r²SCAN gives the (10-11) facet of PdAu<sub>2</sub> (space group R-3m) (film 8.6 angstroms in thickness) a WF of 5.1 eV.

mBEEF gives the (100) facet of Sc<sub>2</sub>ZrAl<sub>5</sub> (space group I4/mmm) (film 8.2 angstroms in thickness) a WF of 3.9 eV.

r²SCAN predicts that the (111) facet of dinickel boride (space group Fm-3m) (film 8.3 angstroms in thickness) has a WF of 4.6 eV.

LDA predicts that the (100) surface of Pt3Au2Cu4 (space group C2/m) (8.0 Å film) has a WF of 5.3 eV.

GGA-PBEsol gives the (100) facet of HfTiNi<sub>2</sub> (space group P2<sub>1</sub>/m) (film 4.7 angstroms in thickness) a WF of 3.9 eV.

SOGGA predicts that the (11-20) facet of TaCoNiSi<sub>3</sub> (space group R3m) (film 7.7 angstroms in thickness) has a WF of 4.5 eV.

HSE predicts that the (11-20) facet of HfCu<sub>2</sub> (space group P6/mmm) (film 10.6 angstroms in thickness) has a WF of 4.1 eV.

r²SCAN predicts that the (100) facet of Zr<sub>4</sub>Zn<sub>2</sub>S (space group C2/m) (film 8.9 angstroms in thickness) has a WF of 3.6 eV.